First-principles data

clean Si(111)-2×2 with adatoms, band of the wag of SiH2 bonded to Cl and Si (one mode per cell) at the reacting site after the step SiH2Cl2(g) → SiH2Cl* + Cl* (at an adatom and the nearest rest atom (bare Si and bare Si)), 1.5 nm² cell
functional: rev-vdW-DF2
remark: not checked against measurements; the product may have lower forms
infrared band strength per cell for out-of-plane polarisation: 47 km/mol

Ge–Si bond cleavage in GeH(GeH3)2-SiH3 (a cluster model of SiGe) by OH⁻ in aqueous solution, 3 further explicit waters, etchant at 1 mol/L, direct path with no adduct
functional: ωB97M-V/SMD//B3LYP-D4
remark: this method missed its lab check; ωB97M-V's barriers for Ge and SiGe are far above those from measured etch rates
Gibbs free energy barrier at 25 °C (largest rise from the reactants or any preceding minimum): 124.8 kJ/mol
log10 of the pseudo-first-order Eyring rate constant per bond in s⁻¹ at 25 °C and 1 mol/L etchant: -9.1
log10 of the bimolecular Eyring rate constant per bond (L mol⁻¹ s⁻¹, 25 °C, dilute limit): -9.1

Cu(111) (clean surface), reaction C5H7O2* + NH3 → Hacac + NH2* at a full inhibitor layer of acetylacetone (enol) (bound by Hacac → C5H7O2* + ½ H2; 2.7 per nm²), 1.48 nm² cell
functional: RPBE//r2SCAN+rVV10
remark: r2SCAN+rVV10 missed its lab check on layers' densities and losses; other bonds change too
TS energy relative to separated reactants: 0.49 eV
ΔE, separated reactants → adsorbed products: 0.22 eV
E(separated products) − E(separated reactants): -0.60 eV
desorption energy E_des of the gas-phase product: -0.81 eV

Ti(N(CH3)2)3Cp adsorbed on Si-terminated C49-TiSi2(021) (axes a < c < b)
functional: rev-vdW-DF2
remark: this method missed its lab check on binding energies
harmonic free energy of adsorption at 10 Pa and 200 °C: 0.47 eV
harmonic free energy of adsorption at 10 Pa and 300 °C: 0.80 eV
harmonic free energy of adsorption at 10 Pa and 400 °C: 1.14 eV

6-atom Au cluster on the bare TiN(100) surface, lowest form found, unreacted with the surface
functional: RPBE
remark: the same calculation in r2SCAN+rVV10 missed its lab check; a larger cell may hold a lower, longer shape
per-atom dissociation energy of the supported cluster into isolated adatoms: -0.01 eV
E_detach (one atom to an isolated adatom): -0.52 eV
E/atom above the bulk metal: 0.40 eV
E_bind per atom, free-atom reference (positive = stable): 2.06 eV
E_4 + E_2 − EN (adsorbed clusters, N the total number of atoms): -0.18 eV
E_3 + E_3 − EN (adsorbed clusters, N the total number of atoms): 0.08 eV

pair of adjacent Se vacancies in the same plane of a freestanding puckered SnSe monolayer
functional: HSE06
remark: one charge is never the lowest in HSE06 (negative U); an unsure charge correction; such values missed their lab check
(2-/1-) CTL above the VBM: 1.10 eV
(2-/1-) CTL below the CBM: 0.50 eV
defect level ε(-1/-2) with respect to the vacuum level: -3.67 eV

low-density amorphous InGaZnO4 (4.75 g/cm³), Ga atom (bonded to 4 O; 3.33 Å from the defect) at an O vacancy (charge 0; the missing O was bonded to 1 In, 1 Ga and 1 Zn; nearest metals Ga at 1.5 Å, In at 1.9 Å, Zn at 2.2 Å, Ga at 3.3 Å and Ga at 3.4 Å)
functional: r2SCAN
remark: such values missed their lab check; a learned potential made the glass
C_Q (e²qQ/h) of ⁷¹Ga: 15.0 MHz
EFG tensor asymmetry: 0.62

TiAl (P4/mmm), random distribution of interstitial oxygen, 11.8 per 100 lattice sites, atoms at rest, averaged over directions
functional: PBEsol + Kubo-Greenwood
remark: not checked against measurements
ρ0: 107 micro-ohm cm
concentration-normalised residual resistivity of the defects: 9.1 μΩ cm per % of sites

2H-WSe2, magnesium at the tungsten position, in the growth that favours it most, with chemical potentials relative to the elements of -2.88 eV for Mg and -1.7 eV for W
functional: r2SCAN+rVV10 with HSE06 band edges
remark: the defect may not keep this charge in a larger cell; not checked against measurements
E_f(q = +2, EF = E_VBM): 4.08 eV
E_f(q = +1, EF = E_VBM): 3.77 eV

Si at the Ru(0001)/O-terminated α-quartz SiO2(0001) coincidence interface, one solute atom per 0.82 nm², matched at 13:4 surface cells, rotated by 13.9°, SiO2 strained by -0.9% and -0.9%
functional: PBEsol
remark: the same calculation in r2SCAN missed its lab check; an idealized interface, with no sites tried inside the SiO2; a lower, rearranged form isn't counted; the fracture surfaces are metastable; the bare oxygen-rich face may have a lower form
effect of solute on work of separation, per solute atom, Rice-Wang (positive = cohesion-enhancing, negative = embrittling), Ru-side fracture surface carrying the solute: 0.47 eV

amorphous multicomponent oxide with In, Ga and Zn cations in a mole ratio of 5:1:3, O atom (neighbours Ga at 1.92 Å (which has 4 O), Zn at 2.16 Å (5 O), In at 2.24 Å (6 O), In at 2.28 Å (6 O); 2.48 Å from the defect) at interstitial H (charge 0; as H on metal; nearest metals Zn at 1.7 Å, In at 2.7 Å, In at 2.9 Å, Zn at 2.9 Å and In at 3.5 Å)
functional: HSE06 on r2SCAN geometries
remark: a learned potential made the glass; the structure isn't a minimum in HSE06; this form is never the stable one in HSE06
A_iso(¹⁷O): -43.8 MHz
principal ¹⁷O HFCC (smallest in magnitude): -29.9 MHz
¹⁷O hyperfine tensor eigenvalue of second-largest magnitude: -30.1 MHz
principal ¹⁷O hyperfine coupling constant of largest magnitude: -71.2 MHz

H_i defect in amorphous In-Ga-Zn oxide, cation ratio In:Ga:Zn = 2:1:2, 161-atom sample no. 5, Fermi level at the conduction band minimum, against ½H2
functional: DD-PBE0
remark: a learned potential made the glass; the activation energy is too high, to judge by measurements
combined formation (lowest) and long-range migration energy, E_f + Eb, in the +1 charge state: 0.48 eV

4H-SiC, oxygen at the carbon position, 4H polytype, charge 0, Cs symmetry
functional: PBEsol at r2SCAN's lattice
mean separation of the defect's oxygen atom from 2 neighbouring silicon atoms: 1.703 angstrom

BN (F-43m), antiphase boundary with (110) as its boundary plane, after sliding sideways from the ideal structure, under 3% compressive strain along the plane's normal, counting the work against that constant stress
functional: r2SCAN
remark: not checked against measurements
planar fault energy: 6380 mJ/m²

wurtzite-structure (B4) CoO(0001) with 5.7 bridging OH per nm², standing in for the native oxide of cobalt, reaction C6H6N* + H2O → aniline + OH* at a full inhibitor layer of aniline (bound by aniline + OH* → C6H6N* + H2O; 3.6 per nm²), 1.40 nm² cell, gas at 10 Pa
functional: transition-state theory on r2SCAN+rVV10
remark: this method missed its lab check on layers' densities and losses; includes a rearrangement of the surface
log10 of the net rate per site in s⁻¹ at 150 °C, for this reaction in the absence of competing ones: 2.9
log10 of the net rate per site in s⁻¹ at 250 °C, for this reaction in the absence of competing ones: 3.5
log10 of the net rate per site in s⁻¹ at 350 °C, for this reaction in the absence of competing ones: 3.9
log10 of the net rate per site in s⁻¹ at 450 °C, for this reaction in the absence of competing ones: 4.0

amorphous multicomponent oxide with In, Ga and Zn cations in a mole ratio of 4:2:3, O atom (bonded to 1 In and 2 Ga; 2.59 Å from the defect) at interstitial H (charge +1; as a hydroxyl; nearest metals Ga at 2.4 Å, In at 2.7 Å, Ga at 2.8 Å, In at 2.8 Å and In at 2.8 Å)
functional: r2SCAN
remark: such values missed their lab check; a learned potential made the glass
¹⁷O quadrupolar coupling constant C_Q: 5.97 MHz
EFG tensor asymmetry: 0.14

amorphous In-Zn mixed oxide with a molar In-to-Zn ratio of 1:1, O atom (bonded to 4 In; 2.88 Å from the defect) at an O vacancy holding one H (charge +1; as H on metal; the missing O was bonded to 4 In; nearest metals In at 2.1 Å, In at 2.1 Å, In at 2.4 Å, In at 2.5 Å and In at 3.6 Å)
functional: r2SCAN
remark: not checked against measurements; a learned potential made the glass; without the cell's charged background, about 0.2 eV higher per unit of positive charge; with the core hole its sign may differ
initial-state chemical shift of the O 1s binding energy from its mean in the defect-free film: 0.02 eV
O 1s BE shift (initial state only, same atom, defective minus pristine): 0.05 eV

aluminum substituting for gallium together with added fluorine near the amorphous Al2O3/amorphous InGaZnO4 interface, 2.2 Å into the amorphous InGaZnO4 from interface 1
functional: HSE06
remark: one site in one model; includes a wider rearrangement of the stack; an unsure charge correction; not checked against measurements
passivation energy with respect to molecular F2 for EF at midgap of amorphous InGaZnO4 (exothermic < 0): -1.55 eV
energy of reaction for passivation from HF with 1/2 H2 given off, Fermi energy at midgap of amorphous InGaZnO4 (negative = exothermic): 1.35 eV

HfO2 model cluster Hf(OH)3-OHf(OH)3 at the first transition state of its hafnium–oxygen bond cleavage by H2SO4 in aqueous medium, 3 further explicit waters, etchant at 1 mol/L, its parts already together, a path on which the metal first binds the new group; at this point: Hf-O forms
functional: B3LYP-D4/C-PCM
r(Hf–O_leaving): 2.131 angstrom
absolute value of the imaginary frequency: 64 cm⁻¹
forming Hf–O bond distance: 3.283 angstrom
∠(forming bond, bond to LG): 67 deg

V_O with added N near the a-HfO2/a-In2O3 interface, 5.4 Å into the amorphous HfO2 from interface 1
functional: r2SCAN
remark: one site in one model; one charge is only metastable; includes a wider rearrangement of the stack; the same calculation in HSE06 missed its lab check
ε(+1/0) − E_VBM, a-In2O3: 1.55 eV

the aqueous cleavage of the Hf-N bond of Hf(NH2)3-NHHf(NH2)3 (a cluster model of a nitrogen-rich nitride of Hf) by H3PO4, 3 further explicit waters, etchant at 1 mol/L, an alternative to the lowest path found, a path on which the metal first binds the new group
functional: ωB97M-V/SMD//B3LYP-D4
remark: this method missed its lab check; the metal has fewer neighbors than in many solids, so may react far more easily than its film; the metal may hold too few waters; ωB97M-V's barriers on metals are below measured ones; forms with a further bridge, which can be much lower, were left out
Gibbs free energy barrier at 25 °C (largest rise from the reactants or any preceding minimum): 87.7 kJ/mol

amorphous Ga2O3 (a-Ga2O3), Ga atom (neighbours O at 1.83, 1.91, 1.91, 1.92 and 2.15 Å; nearest metal Ga at 2.96 Å; 4.05 Å from the defect) at an O vacancy (charge +1; the missing O was bonded to 3 Ga; nearest metals Ga at 1.7 Å, Ga at 2.0 Å, Ga at 2.3 Å, Ga at 3.1 Å and Ga at 3.2 Å)
functional: HSE06 on r2SCAN geometries
remark: a learned potential made the glass; this form is never the stable one in HSE06
site-projected s spin magnetisation (PAW sphere): 0.002 electrons
p-orbital spin population in the atom's PAW sphere: 0.002 electrons
atomic d spin population ρd within the PAW radius: 0.000 electrons

the aqueous equilibrium [Pd(C3H4N2)(H2O)3]²⁺ ⇌ [Pd(C3H4N2)(OH)(H2O)2]⁺ + H⁺, ligand, in any protonation state: pyrazole
functional: ωB97M-V/C-PCM//B3LYP-D4 with no outer waters and a literature proton hydration energy
remark: the same calculation in ωB97M-V/SMD missed its lab check
ionisation constant pKa at 25 °C: -6.2

[WO2F(OH)(H2O)2](aq) + HF(aq) = [WO2F2(H2O)2](aq) + H2O
functional: ωB97M-V/SMD//B3LYP-D4 with 12 explicit outer waters
remark: not checked against measurements, and ωB97M-V/SMD's mean absolute error on binding constants is 1.8 log units
log Keq at 25 °C: 4.1
standard reaction free energy ΔG° at 25 °C: -23.6 kJ/mol

Cl-decorated Σ9 (221)[1-10] symmetric tilt grain boundary in fcc Rh, 1.15 solute atoms per nm²
functional: PBEsol
remark: the same calculation in r2SCAN missed its lab check
impurity segregation energy at its preferred segregation site, relative to its preferred site in bulk rhodium (negative if bound): -1.22 eV

a-WO3 surface (4.1 OH nm⁻²) representing the native oxide of tungsten, reaction SiMe2(NMe2)2 → SiMe2(NMe2)* + NMe2* (SiMe2(NMe2)2 = bis(dimethylamino)dimethylsilane), 1.46 nm² cell, gas at 10 Pa
functional: transition-state theory on rev-vdW-DF2//r2SCAN+rVV10
remark: this method missed its lab check on sticking probabilities; one patch of a glass that a learned potential made; the product can fall back, so it assumes a further step that takes 1 s; with estimated vibrations
log10 of the net rate per site in s⁻¹ at 150 °C, for this reaction in the absence of competing ones: -1.2
log10 of the net rate per site in s⁻¹ at 250 °C, for this reaction in the absence of competing ones: -4.1
log10 of the net rate per site in s⁻¹ at 350 °C, for this reaction in the absence of competing ones: -6.1
log10 of the net rate per site in s⁻¹ at 450 °C, for this reaction in the absence of competing ones: -7.6

amorphous In-Ga mixed oxide with a molar In-to-Ga ratio of 3:1, O atom (bonded to 3 In at 2.08 to 2.21 Å), defect-free, quenched sample 2
functional: r2SCAN with semicore states
remark: such values missed their lab check; a learned potential made the glass
¹⁷O quadrupolar coupling constant C_Q: 5.08 MHz

a-SiO2 with free OH at 1.4 per nm², reaction Si* + TaF5(g) → [1 Ta in Si's place, with 1 F adsorbed]* + SiF4(g) at a top Si atom (originally bonded to 4 O), 1.45 nm² cell
functional: ωB97M-V//r2SCAN+rVV10
remark: not checked against measurements; one patch of a glass that a learned potential made; the site is in a strained three-membered ring; the surface is metastable, as it has a lower form
conversion-step reaction energy (negative = exothermic): -1.22 eV

bare Ir(111) slab, C atom (bonded to 3 H and O) of intact adsorbed MeOH, coverage 0.98 per nm²
functional: r2SCAN+rVV10
bond distance R(C–H): 1.09 angstrom
bond distance R(C–O): 1.44 angstrom
z − z(top heavy atom of the adsorbate-free surface): 3.1 angstrom

phosphosilicate glass with one P to eight Si (modelled as Si32P4O74), one Ar atom, at one cell's lowest site, centred 3.31 Å from the nearest atom of the undisturbed glass, closest contact Ar to O 3.32 Å
functional: r2SCAN+rVV10
remark: not checked against measurements; the glass is a bond-switching model
gas insertion energy E_ins (w.r.t. the free gas, negative for binding): -0.27 eV
zero-point correction to the dissolution energy: 0.01 eV

an isolated pair of neutral Li and N atoms, lowest electronic state found, relative to the separate atoms
functional: scalar-relativistic ωB97M-V
remark: not checked against measurements
V(r = 0.6 Å): 35.29 eV
V(r = 0.7 Å): 22.43 eV
V(r = 0.8 Å): 14.90 eV
V(r = 0.9 Å): 9.907 eV
V(r = 1 Å): 6.435 eV
V(r = 1.1 Å): 4.053 eV

monoclinic (P21/c) HfO2 with Lu on 6.25% of the cation sites and compensating vacancies on 1.56% of the O sites, stress-free, one quasi-random Hf30Lu2O63 cell
functional: PBEsol
tr(ε^S)/3 (static, relative): 17.9
smallest eigenvalue of the static εr tensor at zero strain change: 14.9
middle eigenvalue of the static dielectric tensor at fixed strain: 18.6
largest principal static εr at constant strain: 20.2